DFT results

Compound	Space group	System	Theory	Remark	Result
bare NiSi(010), in the setting Pnma, whose b is the shortest axis	-	Mg atom (bonded to 5 C, and to 2 Ni and Si of the surface) of intact adsorbed MgCp2, coverage 0.89 per nm²	r²SCAN ΔSCF on r²SCAN+rVV10 geometries	not checked against measurements; the thin slab distorts; the surface is metastable, as it has a lower form; partly dissociated, with a bond stretched by over 18%; at best metastable, as a reacted form is lower	core-level Mg 2p3/2 binding-energy shift (relative to Mg bonded to 10 C in gaseous MgCp2, after adding the adsorbate-free surface's work function) -1.44 eV; initial-state part of the Mg 2p3/2 shift (relative to Mg bonded to 10 C in gaseous MgCp2, after adding the adsorbate-free surface's work function) 1.14 eV; final-state (screening) part of the Mg 2p3/2 shift (relative to Mg bonded to 10 C in gaseous MgCp2, after adding the adsorbate-free surface's work function) -2.58 eV
Sr-doped 180° (100) domain wall (Sr on the Hf site) in the polar orthorhombic Pca2_1 phase of Hf0.5Zr0.5O2	-	with the tetragonal pattern reversed and the polar layers in register, cations ordered in planes that alternate along c, charge -2, defect at (0, 0, 0) of the non-polar parent's cell, one defect per 51 Å² of wall, wall moving with oxygen crossing the cation plane	r²SCAN on r²SCAN+rVV10 geometries	not checked against measurements	barrier for the same area of wall without the defect 0.105 eV
bare Ru(0001)	-	Al atom (in C2H6Al; bonded to 2 C, and to 3 Ru of the surface) of the adsorbed product of the step AlMe3 → AlMe2* + Me*, coverage 0.99 per nm²	RPBE ΔSCF on r²SCAN+rVV10 geometries	its lab check passed, but had no case like this; its calibration, in a metal, may not carry over; the product may have lower forms	core-level Al 2p3/2 binding energy (from the Fermi level, calibrated to one measured line) 72.53 eV
surface reaction C2H4_ads → CH2CH_ads + H_ads on single-crystal Mo(321)	-	-	harmonic transition-state theory on rev-vdW-DF2	this method missed its lab check on barriers	log10 of the forward rate constant in s⁻¹ (200 °C) 8.7; log10 of the forward rate constant in s⁻¹ (300 °C) 9.5; log10 of the forward rate constant in s⁻¹ (400 °C) 10.1; log10 of the backward rate constant in s⁻¹ (300 °C, per site at unit coverages) 4.1; log10 of the reaction probability per collision from the gas (300 °C) 0.0
the reaction Al(CH3)3* + ScCl3* → Al(CH3)3Cl* + ScCl2* on Al/Sc-terminated Al3Sc(111)	-	-	harmonic transition-state theory on r²SCAN+rVV10//rev-vdW-DF2	the same calculation in rev-vdW-DF2 missed its lab check on barriers; only an estimate, as no saddle converged	log10 of the forward rate constant in s⁻¹ (200 °C, per site at unit coverages) 0.5; log10 of the forward rate constant in s⁻¹ (300 °C, per site at unit coverages) 2.4; log10 of the forward rate constant in s⁻¹ (400 °C, per site at unit coverages) 3.8
amorphous Si3N4 (NH2: 4.3 nm⁻², NH: 4.3 nm⁻²)	-	C atom (in C7H6O; bonded to H and 2 C; one of 5 alike) of reacted benzaldehyde (inserted into a surface Si-N bond), adsorbed at a surface density of 0.86 × 10¹⁴ per cm²	r²SCAN on r²SCAN+rVV10 geometries	one small patch, and a learned potential made the glass; the surface is metastable, as it has a lower form; other products may be lower	Bader charge of C (ground state) 0.14 e; Bader charge of C (with the core hole, counting its charge) -1.23 e; adsorbate's gain of Bader electrons with the core hole (which overstates the charge transfer) 0.14; range of the initial-state C 1s shifts over the like atoms (highest less lowest) 0.10 eV
TiAl3	I4/mmm	vacancy-mediated migration of tantalum, replacing aluminum, with an aluminum-site vacancy as its partner	optB86b-vdW on r²SCAN geometries	the same calculation in r2SCAN missed its lab check; a lower, disordered structure isn't counted; an upper bound	activation energy of diffusion at a fixed vacancy concentration 0.94 eV
p(2×2)-O/Ir(111) (0.25 ML, fcc hollow)	-	surface Ir atom (bonded to 9 Ir, and to O of the adsorbate; 1.2 Å below the adsorbate-free surface's top heavy atom) beside reacted HCHO (split into CHO (on Ir and O) and H (on Ir)), adsorbed at a surface density of 0.98 × 10¹⁴ per cm²	RPBE ΔSCF on r²SCAN+rVV10 geometries	other products may be lower	core-level Ir 4f7/2 binding energy (from the Fermi level, calibrated to one measured line) 60.61 eV; core-level Ir 4f7/2 binding-energy shift (relative to the substrate's own line) -0.20 eV
amorphous InGaZnO_x (In/Ga/Zn molar ratio 3/1/2)	-	Ga atom (bonded to 4 O; to 5 O without the defect; 3.07 Å from the defect) at an O vacancy holding two H (charge 0; as two H on metals; the missing O was bonded to 2 In and 1 Ga; nearest metals In at 1.8 Å, Ga at 2.1 Å, In at 2.4 Å, Ga at 3.1 Å and Zn at 3.4 Å)	HSE06 on r²SCAN geometries	such values missed their lab check; a learned potential made the glass; includes a lasting rearrangement of the glass	quadrupole coupling C_Q of ⁷¹Ga 19.4 MHz
Si32P4O74 model of phosphosilicate glass with one phosphorus atom per eight silicon atoms	-	reaction P-O + HF → P-F + H-O of one molecule with one P-O bond, reactant complex at one typical site, bond length 1.55 Å, attacked P bound to 4 O, leaving O bound to 1 P and 1 Si with a bond angle of 147°	r²SCAN+rVV10	the glass is a bond-switching model	Bader charge of the attacked P 3.80 e; Bader charge of the leaving O -1.59 e; Bader charge of the molecule's F -0.82 e; Bader charge of the transferred H 0.74 e
SiO2 on Si(001) (model 2)	-	O atom (bonded to 2 Si at 1.61 to 1.62 Å with an angle of 170°; 2.3 Å from the defect's centre; 2.1 Å into the amorphous SiO2 from the interface) at an O vacancy (charge 0; 0.2 Å into the amorphous SiO2 from the interface) in a stack	HSE	one small model of the interface	intrinsic-atomic-orbital (IAO) charge of O (ground state) -0.93 e
vacancy of N in free-standing monolayer h-BN	-	-	rev-vdW-DF2	such values missed their lab check	transition level above valence band (+1/0) 1.83 eV; transition level relative to the vacuum level (+1/0) -4.14 eV; transition level above valence band (0/-1) 3.78 eV; transition level relative to the vacuum level (0/-1) -2.20 eV
interstitial oxygen in amorphous gallium zinc oxide (Ga:Zn = 5:1)	-	peroxo species when q = 0, r(O–Ga) = 1.93, 1.95 Å and, for the partner atom, r(O′–Ga) = 2.02, 2.04 Å	r²SCAN	a learned potential made the glass; not checked against measurements, and a related check on crystals missed; a single hole may be bound too weakly; one site in one model; includes a lasting rearrangement of the glass	transition level below conduction band (0/-1) 1.37 eV; transition level below conduction band (-1/-2) 1.61 eV; transition level above valence band (0/-1) 0.77 eV; transition level above valence band (-1/-2) 0.52 eV
4H-SiC	P63mc	fluorine substituting for carbon (F_C), hexagonal C site, spin moment 1 μB in charge state 0 and 0 μB in charge state -1, metastable in charge state 0	HSE06 + one-dimensional multiphonon theory	such values missed their lab check badly, and real capture can be far faster	direct multiphonon capture cross-section at 300 K (electron capture at charge 0) 1.6e-14 cm²; direct multiphonon capture cross-section at 150 K (electron capture at charge 0) 2.3e-14 cm²; direct multiphonon capture cross-section at 450 K (electron capture at charge 0) 1.2e-14 cm²; direct multiphonon capture coefficient at 300 K (electron capture at charge 0) 3.1e-07 cm³/s; activation energy of the capture cross-section near 300 K (electron capture at charge 0) -0.02 eV
the reaction SiClN(CH3)2* → SiN(CH3)2* + Cl* on Si-terminated TiSi(210) (axes b < c < a)	-	-	rev-vdW-DF2	not checked against measurements	reaction energy (each species adsorbed separately) -0.06 eV
atomic N adsorbed on bare anatase TiO2(101)	-	adsorbate surface density 0.86 × 10¹⁸ m⁻²	RPBE-D3//r²SCAN+rVV10	not checked against measurements	adsorption energy (negative if bound) -1.83 eV; adsorption energy (against half a free N2 molecule) 3.23 eV
α-quartz SiO2	P3221	Ga on Si's site next to interstitial H, charge +1, spin 1/2, about C1 symmetry, nucleus: Si with 4 O at 1.60 to 1.64 Å, 3.86 Å from the atom with the most spin	HSE	HSE06, which gave the structure, may spread the hole too far	net spin on the atom (in its Voronoi cell) -0.001 electrons; net p spin on the atom (in its PAW sphere) -0.001 electrons; net d spin on the atom (in its PAW sphere) 0.001 electrons
aqueous protolysis reaction [Y(NH3)(H2O)7]³⁺ ⇄ [Y(NH3)(OH)(H2O)6]²⁺ + H⁺	-	-	ωB97M-V/C-PCM//B3LYP-D4 with no outer waters and a literature proton hydration energy	the same calculation in ωB97M-V/SMD missed its lab check	pKa at 25 °C 2.3
dissociative electron ionisation of isolated Sr(OH) (products: Sr⁺, OH, 2 e⁻)	-	-	B2GP-PLYP-D3(BJ)//ωB97X-D3(BJ)	not checked against measurements	thermochemical threshold energy at 0 K 9.70 eV
an isolated pair of neutral Cl and Ar atoms	-	lowest electronic state found, relative to the separate atoms	scalar-relativistic r²SCAN	not checked against measurements	interaction energy (1.6 Å apart) 9.066 eV; interaction energy (1.8 Å apart) 4.442 eV; interaction energy (2 Å apart) 2.055 eV; interaction energy (2.2 Å apart) 0.879 eV; interaction energy (2.4 Å apart) 0.332 eV; interaction energy (2.6 Å apart) 0.094 eV
amorphous InGaZnO_x (In/Ga/Zn molar ratio 5/1/3)	-	Zn atom (bonded to 4 O; 3.95 Å from the defect) at an O vacancy (charge +2; the missing O was bonded to 4 In; nearest metals In at 2.2 Å, In at 2.4 Å, In at 2.4 Å, In at 2.4 Å and Zn at 3.6 Å)	HSE06 on r²SCAN geometries	such values missed their lab check; a learned potential made the glass	quadrupole coupling C_Q of ⁶⁷Zn -24.8 MHz
decomposition CH3CHCH2* → CH2CHCH2* + H* over Si-terminated PtSi(011), indexed with b < a < c	-	-	harmonic transition-state theory on rev-vdW-DF2	this method missed its lab check on barriers; no saddle, as the path falls straight to the products	log10 of the forward rate constant in s⁻¹ (200 °C) 2.1; log10 of the forward rate constant in s⁻¹ (300 °C) 4.0; log10 of the forward rate constant in s⁻¹ (400 °C) 5.3; log10 of the backward rate constant in s⁻¹ (300 °C, per site at unit coverages) 3.2; log10 of the reaction probability per collision from the gas (300 °C) -0.1
bare Mo(110) versus amorphous Si3N4 with 4.3 NH2 and 4.3 NH per nm²	-	initial uptake of Mo(CO)6 after the inhibitor pivalic acid (100 Pa; a layer with a one-molecule gap in each cell wherever it stays), precursor at 10 Pa	transition-state theory on r²SCAN+rVV10 (no better than guessing on published processes)	this method missed its lab check on sticking probabilities; first steps on ideal surfaces, not a film's selectivity; one patch of a glass that a learned potential made; the slab has a lower form; this approach missed its lab check on selectivity; uptake on Mo(110) is rough	log10 of the uptake rate on Mo(110) over that on Si3N4 (150 °C) 14.5; log10 of the uptake rate on Mo(110) over that on Si3N4 (250 °C) 12.5; log10 of the uptake rate on Mo(110) over that on Si3N4 (350 °C) 11.1
Si vacancy near the interface of HfO2/SiO2 on Si0.75Ge0.25(001) strained to Si	-	1.7 Å into the Si0.75Ge0.25 from interface 1, the upper (001) face of Si0.75Ge0.25 against SiO2, at a site bonded to 1 Ge + 3 Si, Fermi level at the VBM of Si0.75Ge0.25, against Si	HSE	one site in one model; a nearby site is lower; a lower state of another sort isn't counted; includes a wider rearrangement of the stack; not converged with the cell's size; an unsure charge correction; not checked against measurements	formation energy (charge -4) 3.65 eV